Simulation summary

[r²SCAN+rVV10] dimerized Si(100)-(2×1) slab with one Si–OH and one Si–H bond per dimer (all Si–OH on the same side of the row), band of the symmetric C-H stretch of CH3 bonded to N (3 modes per cell) at the reacting site after the step O-H* + Hf(NEtMe)4 → O-Hf(NEtMe)3* + HNEtMe, 1.2 nm² surface cell (remark: the product may have lower forms): average length of the stretching bonds = 1.100 angstrom, Cartesian harmonic force constant k coupling the two atoms along their bond = 27.6 eV/Å²
[rev-vdW-DF2] bare Ru(0001), band of the Ru-C stretch of CH bonded to two C and Ru (mixed with the Ru-N stretch of NH bonded to C and Ru; the lower in wavenumber of 2 such; one mode per cell) at the reacting site after the step aniline → NHPh* + H* (aniline dissociates at a bond to H), 1.0 nm² cell (remark: the product may have lower forms): average length of the stretching bonds = 2.167 angstrom
[r²SCAN+rVV10] H-covered 4H-SiC(0001) with bilayer steps, band of the C-H stretch of CH bonded to three Si (2 modes per cell) at the reacting site before the step H* + H* → H2(g) (at two neighbouring atoms of a step's edge (C-H and C-H); with very narrow terraces), 2.6 nm² cell: average length of the stretching bonds = 1.101 angstrom, Cartesian harmonic force constant k coupling the two atoms along their bond = 29.2 eV/Å²
[r²SCAN+rVV10] OH-terminated α-cristobalite SiO2(101) with 4.9 single Si-OH groups per nm², band of the Si-O stretch of OH bonded to Hf and Si (mixed with the motion of the slab's own bonds; one mode per cell) at the reacting site before the step Hf-O-H* + HfCl4 → Hf-O-HfCl3* + HCl (earlier: HfCl4 binds at O-H and loses Cl as HCl, then H2O replaces the grafted group's Cl with OH, releasing HCl (three times)), 1.6 nm² surface cell: average length of the stretching bonds = 1.668 angstrom, Cartesian harmonic force constant k coupling the two atoms along their bond = 19.9 eV/Å², band composition (share of the assigned motion) = 41 %
[rev-vdW-DF2] β-Si3N4(0001) with 6.0 NH2 and 6.0 NH per nm², band of the antisymmetric Si-N stretch of N bonded to Hf and two Si (one mode per cell) at the reacting site after the step N-H* + Hf(OMe)4 → N-Hf(OMe)3* + MeOH, 1.5 nm² cell (remark: the product may have lower forms): average length of the stretching bonds = 1.695 angstrom
[DFT-PBEsol] hydroxylated α-Al2O3(0001) slab bearing 15.3 bridging OH per square nanometer of surface, band of the O-H stretch of OH bonded to two Al (the lower in wavenumber of 2 such; 2 modes per cell) at the reacting site before the step O-H* + Hf(OMe)4 → O-Hf(OMe)3* + MeOH, 1.4 nm² surface cell: average length of the stretching bonds = 0.973 angstrom
[r²SCAN+rVV10] dimerized Ge(100)-(2×1) slab with one Ge–OH and one Ge–H bond per dimer (all Ge–OH on the same side of the row), band of the antisymmetric Mo-O stretch of O bonded to Mo (mixed with the bend of OH bonded to Ge; one mode per cell) at the reacting site after the step O-H* + MoO2Cl2 → O-MoO2Cl* + HCl, 1.3 nm² surface cell (remark: the product may have lower forms): average length of the stretching bonds = 1.700 angstrom, Cartesian harmonic force constant k coupling the two atoms along their bond = 44.6 eV/Å², band composition (share of the assigned motion) = 72 %
[rev-vdW-DF2] (NH2 + H)/AlN(10-10) at full coverage (one NH2 atop each surface Al, one H atop each surface N), band of the Al-N stretch of NH2 bonded to Al and Hf (one mode per cell) at the reacting site after the step N-H* + HfCl4 → N-HfCl3* + HCl, 0.9 nm² surface cell (remark: the product may have lower forms): average length of the stretching bonds = 1.915 angstrom
[rev-vdW-DF2] clean Si0.5Ge0.5(001)-2×1, band of the Si-Si stretch of SiH3 bonded to Si (mixed with the motion of the slab's own bonds; one mode per cell) at the reacting site after the step SiH4(g) → SiH3* + H* (at the two atoms of one dimer (bare Si and bare Si)), 2.5 nm² surface cell (remark: the product may have lower forms): average length of the stretching bonds = 2.343 angstrom
[r²SCAN+rVV10] amorphous InGaZnO4 surface with 6.9 OH groups per nm², band of the O-H stretch of OH bonded to Ga (one mode per cell), 1.2 nm² surface cell (remark: one small patch, and a learned potential made the glass): average length of the stretching bonds = 0.962 angstrom, Cartesian harmonic force constant k coupling the two atoms along their bond = 50.2 eV/Å²
[rev-vdW-DF2] amorphous HfO2 with 6.7 OH per nm², band of the O-H stretch of hydrogen-bonded OH bonded to two Hf (the higher in wavenumber of 2 such; one mode per cell), 1.2 nm² cell (remark: one small patch, and a learned potential made the glass): average length of the stretching bonds = 0.993 angstrom